First-principles data

Calculations on AlCl3 adsorbed on a full inhibitor layer of aniline (bound by aniline → C6H6N* + ½ H2; 5.4 per nm²) on clean Cu(111) (1.48 nm² supercell) with r2SCAN+rVV10 yield a shortest distance from the molecule's Al to an inhibitor's C of 2.18 Å, a height of the precursor's Al above the undisturbed layer's top heavy atom of 2.1 Å and a net Bader charge of the adsorbed molecule of -0.05 e.